First-principles data

PET-OMat-S (machine-learned potential) run on Cu (Fm-3m), -0.8% [110] uniaxial strain finished: strain energy per atom = 0.337 meV atom⁻¹, axial stress under uniaxial loading (tensile positive) = -1.184 GPa
PBE run on Cd1 K2 Se4 Si1 (I-4), +1.5% [110] uniaxial strain finished: strain energy per atom = -0.143 meV atom⁻¹, axial stress under uniaxial loading (tensile positive) = -0.065 GPa
PET-MAD-S 1.6 (machine-learned potential) run on ordered Mo0.5W0.5B4 (C2/m), -1.2% [001] uniaxial strain finished: strain energy per atom = 2.932 meV atom⁻¹, axial stress under uniaxial loading (tensile positive) = -9.326 GPa
PBE run on sodalite-type MgO, under biaxial strain of -3% in the (001) plane, other dimensions fixed finished: strain energy per atom = 21.43 meV atom⁻¹, mean in-plane stress σ∥ (positive = tensile) = -7.957 GPa
PET-MAD-S 1.6+D3(BJ) (machine-learned potential) run on ordered Mg0.5Zn0.5O (P-4m2), +2.4% (100) biaxial strain finished: strain energy per atom = 9.683 meV atom⁻¹, mean in-plane stress σ∥ (positive = tensile) = 5.571 GPa
MACE-MPA-0+D3(BJ) (machine-learned potential) run on trigonal Se, +3% (0001) biaxial strain finished: strain energy per atom = 3.877 meV atom⁻¹, mean in-plane stress σ∥ (positive = tensile) = 0.705 GPa
PET-OMAD-S (machine-learned potential) run on ordered Ga0.5Al0.5Bi (P3m1), +3% (0001) biaxial strain finished: strain energy per atom = 14.78 meV atom⁻¹, mean in-plane stress σ∥ (positive = tensile) = 2.343 GPa
PBE run on Ge1 N2 O1 Si1 (Cm), -3% [010] uniaxial strain finished: strain energy per atom = 7.900 meV atom⁻¹, axial stress under uniaxial loading (tensile positive) = -6.000 GPa
PBE run on LaYPt4Ga4 (P4mm), -2% biaxial strain in the (001) plane (remark: doubtful: it includes the strain energy of another functional's geometry) finished: strain energy per atom = 16.46 meV atom⁻¹
SevenNet-l3i5 (machine-learned potential) run on Cd1 Mn2 Te4 Zn1 (R3m), -0.8% [11-20] uniaxial strain finished: strain energy per atom = 0.207 meV atom⁻¹, axial stress under uniaxial loading (tensile positive) = -0.257 GPa
SevenNet-l3i5 (machine-learned potential) run on Ca2In3As3 (P4mm), +0.5% uniaxial strain along [110] finished: strain energy per atom = 0.026 meV atom⁻¹, axial stress under uniaxial loading (tensile positive) = 0.061 GPa
PET-MAD-S 1.6+D3(BJ) (machine-learned potential) run on Ge2 Mg1 N4 Sn1 (Cm), +1.2% (001) biaxial strain finished: strain energy per atom = 2.531 meV atom⁻¹, mean in-plane stress σ∥ (positive = tensile) = 2.494 GPa
LDA run on ordered W0.5Mo0.5O3, nanosheet, -0.75% equibiaxial in-plane strain finished: strain energy per atom = 1.653 meV atom⁻¹, average in-plane stress σ2D (+ tensile, − compressive) = -2.108 N/m
LDA run on S1 Te1 W1 (P-6m2), +3.6% [11-20] uniaxial strain (remark: doubtful: it includes the strain energy of another functional's geometry) finished: strain energy per atom = 17.26 meV atom⁻¹
GFN1-xTB (tight binding) run on Al1 As3 Ga2 (Imm2), uniaxial [010] strain of +1.6%, laterally clamped finished: strain energy per atom = 1.826 meV atom⁻¹, axial stress under uniaxial loading (tensile positive) = 1.506 GPa
PET-OMat-S (machine-learned potential) run on N3 Sc2 Y1 (C2/m), uniaxial [010] strain of +1.5%, laterally clamped finished: strain energy per atom = 3.016 meV atom⁻¹, axial stress under uniaxial loading (tensile positive) = 5.075 GPa